Relaxed structures from a DFT study of interstitial Zn at the Ga core of the perfect 60° dislocation in GaAs (F-43m)

They can include metastable forms and reference structures, such as a clean host or a free molecule. Learned potentials proposed many of the starting structures, and made any amorphous part.

The defect in the dipole's cell (As288Ga288Zn, charge +2), relaxed in r2SCAN:
577
Lattice="18.9511 -19.7375 -0.8986 22.6495 19.7375 0.508 0 0 16.0337" pbc="T T T"
As 24.753 -0.437 -0.186
Ga 26.951 0.511 -0.187
As 22.991 -3.712 0.013
Ga 18.326 -2.876 -0.008
Ga 25.294 -2.869 0.025
Ga 23.174 -6.175 0.139
As 16.086 -3.751 0.079
As 20.652 -16.86 0.209
Ga 23.03 -16.023 0.205
As 23.193 -13.557 0.235
As 25.608 -10.272 0.229
Ga 20.927 -9.455 0.22
As 20.867 -6.993 0.159
As 27.956 -6.916 0.204
Ga 16.265 -6.193 0.218
As 30.327 -3.421 0.167
Ga 16.127 -16.038 0.262
As 16.278 -13.584 0.326
Ga 25.557 -12.762 0.251
Ga 18.582 -12.743 0.263
As 18.623 -10.286 0.266
Ga 27.954 -9.434 0.27
Ga 30.295 -5.973 0.269
Ga 14.069 -9.483 0.384
As 14.009 -7.06 0.386
Ga 11.643 -3.014 0.405
As 11.136 -0.642 0.381
As 11.785 -10.291 0.513
Ga 32.9 -2.749 0.487
Ga 9.475 -6.369 0.618
As 7.163 -7.053 0.725
As 9.47 -3.987 0.747
As 40.443 -0.438 0.662
As 33.531 -0.327 0.712
Ga 35.93 0.439 0.677
As 36.467 2.863 0.835
Ga 5.177 -2.855 0.876
Ga 1.209 0.44 1.045
Ga 32.132 3.974 1.019
Ga 34.444 7.041 0.961
As 5.716 -0.439 1.071
Ga 8.136 0.337 1.066
As 8.824 2.748 1.138
As 32.129 6.36 1.067
As 29.894 3.124 1.173
Ga 29.815 10.276 1.166
Ga 11.355 3.457 1.267
As 11.315 6.008 1.251
Ga 13.65 6.929 1.329
Ga 27.563 7.067 1.253
As 13.659 9.451 1.275
As 27.524 9.488 1.264
Ga 25.336 13.585 1.342
Ga 25.437 3.752 1.444
As 18.403 6.151 1.415
As 25.307 6.194 1.372
Ga 20.709 6.98 1.414
As 20.67 9.442 1.38
Ga 16.007 10.268 1.354
Ga 22.973 10.279 1.356
As 23.032 12.736 1.381
As 16.073 12.751 1.358
Ga 18.431 13.553 1.398
As 25.513 16.038 1.42
As 14.439 -0.536 1.546
As 16.247 2.838 1.469
As 23.201 2.861 1.529
Ga 18.551 3.687 1.504
As 18.649 16.018 1.465
Ga 21.013 16.86 1.468
Ga 16.67 0.392 1.673
As 21.331 -0.441 1.771
As 28.256 -0.353 1.804
Ga 23.583 0.421 1.773
As 19.502 -3.716 2.02
Ga 21.781 -2.882 1.987
Ga 30.268 0.894 2.018
As 26.593 -3.654 2.061
Ga 14.924 -2.92 2.063
Ga 28.944 -2.77 2.109
Ga 19.54 -16.024 2.218
Ga 22.043 -12.733 2.239
As 22.094 -10.267 2.227
Ga 24.425 -9.452 2.223
As 17.415 -7.014 2.224
As 24.385 -6.975 2.158
Ga 19.695 -6.172 2.155
Ga 26.713 -6.134 2.183
As 17.205 -16.885 2.255
As 19.713 -13.565 2.261
Ga 15.182 -12.733 2.343
As 29.119 -10.313 2.293
Ga 17.483 -9.462 2.274
As 31.476 -6.88 2.301
As 15.199 -10.298 2.374
Ga 12.87 -6.265 2.406
Ga 33.858 -6.124 2.449
As 12.741 -3.853 2.392
Ga 10.639 -9.523 2.539
As 34.019 -3.639 2.508
As 10.613 -7.125 2.597
Ga 36.458 -2.869 2.562
As 36.982 -0.436 2.675
Ga 39.362 0.417 2.67
Ga 32.57 0.714 2.744
Ga 6.077 -6.209 2.753
Ga 8.464 -3.089 2.79
As 6.165 -3.778 2.857
Ga 35.461 3.784 2.855
As 35.54 6.206 2.944
As 2.287 -0.417 3.041
As 33.172 3.071 2.979
As 9.049 -0.723 3.092
Ga 4.659 0.439 3.073
As 5.21 2.866 3.106
Ga 7.656 3.626 3.136
Ga 30.995 7.114 3.095
Ga 28.761 3.903 3.195
As 7.762 6.116 3.161
As 28.716 6.309 3.245
Ga 10.14 6.896 3.234
As 30.964 9.515 3.15
As 12.665 2.711 3.311
Ga 12.488 10.326 3.257
Ga 26.397 10.297 3.286
As 26.431 12.734 3.331
Ga 13.144 0.244 3.428
Ga 14.984 3.642 3.429
As 14.876 6.126 3.358
As 21.879 6.159 3.426
Ga 17.205 6.963 3.405
Ga 24.158 7.008 3.379
As 17.183 9.438 3.365
As 24.112 9.456 3.356
Ga 19.51 10.259 3.384
As 19.58 12.724 3.398
Ga 21.907 13.56 3.394
Ga 24.447 16.887 3.44
As 19.759 2.858 3.536
As 26.595 2.915 3.45
Ga 22.036 3.704 3.515
As 22.116 16.019 3.461
As 17.881 -0.442 3.728
Ga 20.142 0.412 3.732
As 24.817 -0.429 3.8
Ga 27.044 0.499 3.761
As 23.005 -3.705 4.018
Ga 18.323 -2.876 3.999
Ga 25.315 -2.868 4.023
Ga 23.179 -6.17 4.146
As 16.084 -3.752 4.087
As 20.653 -16.86 4.214
Ga 23.031 -16.023 4.212
As 23.193 -13.556 4.243
As 25.608 -10.271 4.237
Ga 20.929 -9.452 4.228
As 20.871 -6.99 4.167
As 27.957 -6.916 4.211
Ga 16.265 -6.193 4.227
As 30.332 -3.432 4.191
Ga 16.126 -16.038 4.269
As 16.278 -13.583 4.334
Ga 25.557 -12.762 4.259
Ga 18.583 -12.742 4.271
As 18.624 -10.285 4.274
Ga 27.955 -9.435 4.277
Ga 30.301 -5.988 4.276
Ga 14.069 -9.484 4.391
As 14.008 -7.061 4.394
Ga 11.642 -3.014 4.414
As 11.136 -0.641 4.39
As 11.785 -10.293 4.521
Ga 32.876 -2.745 4.494
Ga 9.475 -6.368 4.627
As 7.162 -7.051 4.735
As 40.453 -0.441 4.657
As 33.503 -0.32 4.718
Ga 35.919 0.44 4.685
As 9.47 -3.986 4.756
As 36.464 2.864 4.841
Ga 5.181 -2.855 4.885
Ga 1.216 0.44 5.048
Ga 32.142 3.961 5.012
Ga 34.444 7.039 4.968
As 5.717 -0.439 5.08
Ga 8.137 0.337 5.075
As 8.824 2.748 5.146
As 32.132 6.35 5.073
As 29.91 3.094 5.174
Ga 29.814 10.28 5.175
Ga 11.355 3.457 5.276
As 11.315 6.007 5.26
Ga 13.649 6.928 5.338
Ga 27.566 7.064 5.27
As 13.657 9.449 5.283
As 27.525 9.486 5.278
Ga 25.338 13.584 5.35
Ga 25.45 3.741 5.449
As 18.403 6.149 5.424
As 25.312 6.186 5.379
Ga 20.709 6.979 5.423
As 20.671 9.44 5.389
Ga 16.004 10.267 5.357
Ga 22.974 10.278 5.366
As 23.035 12.735 5.39
As 16.068 12.754 5.357
Ga 18.429 13.55 5.401
As 25.518 16.037 5.429
As 16.246 2.838 5.478
As 23.211 2.86 5.534
Ga 18.551 3.686 5.513
As 18.635 16.016 5.458
Ga 21.008 16.859 5.468
As 14.436 -0.537 5.556
Ga 16.666 0.392 5.684
As 21.355 -0.437 5.769
As 28.271 -0.359 5.815
Ga 23.617 0.42 5.76
As 19.504 -3.714 6.024
Ga 21.782 -2.879 5.988
As 26.596 -3.654 6.069
Ga 14.923 -2.921 6.072
Ga 28.949 -2.776 6.131
Ga 30.278 0.886 6.098
Ga 19.544 -16.022 6.224
Ga 22.044 -12.732 6.247
As 22.095 -10.266 6.235
Ga 24.425 -9.451 6.23
As 17.417 -7.012 6.232
As 24.386 -6.975 6.166
Ga 19.696 -6.17 6.161
Ga 26.714 -6.134 6.189
As 17.21 -16.883 6.26
As 19.715 -13.563 6.269
As 29.119 -10.314 6.301
Ga 17.485 -9.46 6.282
As 31.476 -6.883 6.313
Ga 15.184 -12.731 6.351
As 15.2 -10.296 6.382
Ga 12.87 -6.266 6.415
As 12.74 -3.854 6.401
Ga 10.639 -9.524 6.547
Ga 33.86 -6.131 6.455
As 34.024 -3.647 6.492
As 10.612 -7.126 6.606
Ga 36.466 -2.874 6.567
As 37.016 -0.443 6.657
Ga 39.384 0.417 6.665
Ga 6.076 -6.208 6.763
Ga 8.464 -3.089 6.801
Ga 32.597 0.724 6.775
As 6.164 -3.778 6.868
Ga 35.47 3.789 6.863
As 2.286 -0.416 7.048
As 33.179 3.083 6.987
As 35.542 6.21 6.952
As 9.047 -0.723 7.102
Ga 4.659 0.439 7.08
As 5.21 2.866 7.113
Ga 7.656 3.626 7.144
Ga 30.995 7.113 7.097
Ga 28.785 3.872 7.211
As 7.762 6.116 7.169
Ga 10.14 6.896 7.242
As 30.963 9.514 7.157
As 12.664 2.71 7.32
As 28.725 6.286 7.257
Ga 12.488 10.324 7.266
Ga 26.395 10.3 7.295
As 26.43 12.737 7.341
Ga 13.142 0.244 7.439
Ga 14.983 3.642 7.438
As 14.875 6.127 7.367
As 21.88 6.157 7.433
Ga 17.205 6.964 7.412
Ga 24.16 7.003 7.385
As 17.182 9.438 7.37
As 24.113 9.453 7.364
Ga 19.509 10.259 7.391
As 19.579 12.725 7.402
Ga 21.906 13.561 7.4
Ga 24.446 16.888 7.444
As 19.762 2.857 7.543
As 26.604 2.911 7.46
Ga 22.039 3.701 7.521
As 22.115 16.02 7.462
As 17.89 -0.441 7.732
Ga 20.154 0.411 7.732
As 24.815 -0.431 7.806
Ga 27.04 0.497 7.765
As 22.993 -3.708 8.02
Ga 18.327 -2.875 8.006
Ga 25.297 -2.871 8.018
As 16.086 -3.751 8.095
As 20.654 -16.859 8.222
Ga 23.032 -16.023 8.22
As 25.608 -10.271 8.245
Ga 20.93 -9.452 8.236
As 20.869 -6.991 8.175
As 27.957 -6.916 8.218
Ga 16.266 -6.192 8.234
Ga 23.177 -6.172 8.152
As 30.327 -3.427 8.21
Ga 16.138 -16.033 8.276
As 16.282 -13.58 8.342
As 23.194 -13.556 8.251
Ga 25.558 -12.762 8.267
Ga 18.586 -12.74 8.28
As 18.625 -10.284 8.282
Ga 27.955 -9.435 8.285
Ga 30.297 -5.982 8.283
Ga 14.07 -9.483 8.399
As 14.009 -7.06 8.403
Ga 11.643 -3.014 8.423
As 11.134 -0.642 8.4
As 11.785 -10.291 8.529
Ga 32.906 -2.78 8.501
Ga 9.475 -6.37 8.636
As 7.163 -7.054 8.744
As 33.616 -0.36 8.674
As 40.453 -0.439 8.665
Ga 36 0.441 8.673
As 9.47 -3.988 8.765
As 36.479 2.87 8.845
Ga 5.176 -2.854 8.895
Ga 32.138 3.979 9.008
Ga 34.446 7.041 8.976
As 5.714 -0.438 9.089
Ga 8.134 0.337 9.084
Ga 1.216 0.441 9.056
As 32.128 6.363 9.082
As 8.822 2.748 9.155
As 29.924 3.079 9.221
Ga 29.814 10.276 9.184
Ga 11.354 3.457 9.285
As 11.314 6.007 9.268
Ga 13.649 6.929 9.347
Ga 27.565 7.062 9.272
As 13.658 9.45 9.292
As 27.524 9.485 9.282
As 18.402 6.152 9.432
As 25.312 6.183 9.386
Ga 20.709 6.98 9.43
As 20.669 9.442 9.397
Ga 16.007 10.266 9.362
Ga 22.973 10.279 9.373
As 16.073 12.748 9.361
As 23.031 12.737 9.398
Ga 18.431 13.55 9.406
Ga 25.334 13.587 9.358
As 25.512 16.04 9.439
As 16.247 2.838 9.485
As 23.21 2.858 9.541
Ga 18.552 3.687 9.519
Ga 25.45 3.738 9.458
As 18.649 16.015 9.46
Ga 21.015 16.86 9.472
As 14.44 -0.537 9.562
Ga 16.67 0.391 9.689
As 21.353 -0.439 9.775
As 28.273 -0.346 9.823
Ga 23.613 0.418 9.768
As 19.504 -3.714 10.033
Ga 21.783 -2.88 9.997
Ga 30.363 0.81 10
As 26.549 -3.662 10.065
Ga 14.924 -2.921 10.08
Ga 28.869 -2.773 10.107
Ga 19.548 -16.022 10.234
As 22.093 -10.268 10.244
Ga 24.423 -9.454 10.239
As 17.416 -7.012 10.24
As 24.381 -6.979 10.174
Ga 19.696 -6.17 10.17
Ga 26.707 -6.138 10.193
As 17.214 -16.883 10.269
As 19.716 -13.563 10.278
Ga 22.045 -12.733 10.255
As 29.12 -10.31 10.31
Ga 17.485 -9.46 10.29
As 31.492 -6.872 10.312
Ga 15.187 -12.729 10.358
As 15.2 -10.295 10.39
Ga 12.87 -6.267 10.423
As 12.741 -3.854 10.409
Ga 33.881 -6.113 10.455
As 34.037 -3.65 10.496
Ga 10.638 -9.526 10.556
As 10.612 -7.127 10.615
Ga 36.454 -2.893 10.559
As 37.025 -0.456 10.671
Ga 39.391 0.417 10.68
Ga 32.789 0.755 10.675
Ga 6.075 -6.209 10.77
Ga 8.463 -3.089 10.809
As 6.163 -3.778 10.876
Ga 35.481 3.793 10.868
As 33.174 3.123 10.991
As 35.544 6.213 10.96
As 9.047 -0.723 11.11
As 2.281 -0.415 11.06
Ga 4.655 0.439 11.091
As 5.209 2.866 11.122
Ga 30.988 7.11 11.113
Ga 7.655 3.626 11.153
Ga 28.77 3.881 11.238
As 7.762 6.117 11.178
As 30.963 9.511 11.167
As 12.665 2.711 11.328
As 28.714 6.294 11.261
Ga 10.141 6.896 11.252
Ga 12.49 10.328 11.276
Ga 26.394 10.299 11.3
As 26.428 12.737 11.347
Ga 13.144 0.244 11.446
Ga 14.984 3.642 11.446
As 14.876 6.127 11.375
As 21.879 6.157 11.44
Ga 17.205 6.967 11.421
Ga 24.159 7.004 11.391
As 17.18 9.444 11.381
As 24.112 9.454 11.371
Ga 19.508 10.262 11.4
As 19.575 12.729 11.414
Ga 21.903 13.563 11.409
As 19.761 2.857 11.549
As 26.595 2.906 11.471
Ga 22.038 3.701 11.527
As 22.106 16.023 11.476
Ga 24.439 16.889 11.456
As 17.888 -0.442 11.739
Ga 20.151 0.41 11.738
As 24.812 -0.429 11.812
Ga 27.043 0.492 11.803
As 22.991 -3.709 12.033
Ga 18.326 -2.877 12.015
Ga 25.293 -2.868 12.038
As 16.086 -3.752 12.104
As 20.653 -16.86 12.233
Ga 23.031 -16.023 12.23
Ga 20.93 -9.452 12.245
As 20.869 -6.991 12.184
As 27.949 -6.909 12.229
Ga 16.264 -6.194 12.243
Ga 23.176 -6.173 12.162
As 30.258 -3.361 12.172
Ga 31.047 -0.796 12.242
Ga 16.149 -16.022 12.286
As 23.194 -13.556 12.26
Ga 25.558 -12.762 12.276
Ga 18.589 -12.737 12.288
As 18.626 -10.282 12.291
As 25.607 -10.271 12.255
Ga 27.955 -9.437 12.295
Ga 30.309 -6.025 12.294
As 16.286 -13.573 12.351
Ga 14.067 -9.487 12.409
As 14.008 -7.063 12.411
Ga 11.643 -3.014 12.431
As 11.136 -0.641 12.407
As 11.782 -10.299 12.538
Zn 33.116 -2.754 12.528
Ga 9.475 -6.369 12.644
As 40.446 -0.44 12.685
Ga 36.051 0.476 12.686
As 7.162 -7.052 12.751
As 9.47 -3.987 12.773
As 33.621 -0.284 12.752
Ga 5.176 -2.854 12.902
As 36.488 2.895 12.859
Ga 32.114 3.95 13.05
Ga 34.438 7.032 12.987
As 5.713 -0.439 13.097
Ga 8.134 0.337 13.092
Ga 1.211 0.44 13.07
As 32.123 6.341 13.09
As 8.823 2.748 13.163
As 29.898 3.052 13.205
Ga 29.814 10.278 13.192
Ga 11.355 3.457 13.293
As 11.315 6.008 13.277
Ga 27.561 7.069 13.279
As 13.659 9.453 13.301
As 27.522 9.49 13.29
As 18.403 6.152 13.44
As 25.309 6.186 13.394
Ga 13.65 6.93 13.355
Ga 20.709 6.98 13.438
As 20.669 9.443 13.406
Ga 16.005 10.277 13.375
Ga 22.973 10.28 13.381
As 23.03 12.737 13.406
As 16.069 12.764 13.378
Ga 18.428 13.557 13.42
Ga 25.334 13.586 13.366
As 25.512 16.039 13.446
As 16.248 2.838 13.494
As 23.203 2.858 13.55
Ga 18.552 3.687 13.527
Ga 25.44 3.74 13.466
As 18.624 16.022 13.479
Ga 20.997 16.86 13.486
As 14.44 -0.537 13.571
Ga 16.671 0.391 13.697
As 21.348 -0.44 13.783
Ga 23.606 0.418 13.776
As 28.145 -0.34 13.928
As 19.502 -3.715 14.044
Ga 21.781 -2.881 14.01
As 26.552 -3.667 14.092
Ga 14.925 -2.921 14.089
Ga 28.869 -2.755 14.145
Ga 30.241 0.793 14.056
Ga 19.544 -16.024 14.244
Ga 24.422 -9.456 14.249
As 17.415 -7.013 14.249
As 24.379 -6.981 14.184
Ga 19.695 -6.172 14.179
Ga 26.704 -6.141 14.215
As 17.21 -16.884 14.282
As 19.714 -13.565 14.287
Ga 22.044 -12.735 14.265
As 22.092 -10.269 14.253
As 29.121 -10.31 14.319
Ga 17.484 -9.461 14.299
As 31.491 -6.868 14.339
Ga 15.183 -12.732 14.369
As 15.199 -10.297 14.399
Ga 12.869 -6.267 14.431
As 12.741 -3.854 14.417
Ga 33.88 -6.106 14.486
Ga 10.638 -9.526 14.564
As 10.612 -7.127 14.622
As 34.054 -3.641 14.56
Ga 36.459 -2.886 14.608
As 37 -0.447 14.707
Ga 39.373 0.417 14.697
Ga 6.076 -6.209 14.778
Ga 8.463 -3.088 14.816
Ga 32.576 0.738 14.799
As 6.164 -3.778 14.883
Ga 35.464 3.785 14.888
As 33.168 3.091 15.017
As 35.54 6.207 14.97
As 9.049 -0.723 15.118
As 2.281 -0.416 15.07
Ga 4.655 0.439 15.1
As 5.209 2.866 15.132
Ga 30.988 7.107 15.118
Ga 7.656 3.626 15.161
Ga 28.763 3.884 15.209
As 7.762 6.117 15.187
As 30.963 9.509 15.173
As 12.666 2.711 15.336
As 28.712 6.295 15.264
Ga 10.141 6.897 15.26
Ga 12.49 10.33 15.282
Ga 26.394 10.301 15.31
As 14.877 6.127 15.383
As 21.878 6.158 15.449
Ga 17.205 6.967 15.429
Ga 24.158 7.006 15.4
As 17.18 9.444 15.389
As 24.112 9.455 15.379
Ga 19.509 10.263 15.409
As 19.576 12.729 15.423
As 26.429 12.738 15.355
Ga 21.903 13.563 15.419
Ga 13.145 0.244 15.454
As 26.582 2.924 15.486
Ga 14.985 3.642 15.454
Ga 22.036 3.702 15.538
As 22.106 16.023 15.483
Ga 24.439 16.888 15.463
As 19.759 2.857 15.559
As 17.888 -0.442 15.749
Ga 20.151 0.411 15.75
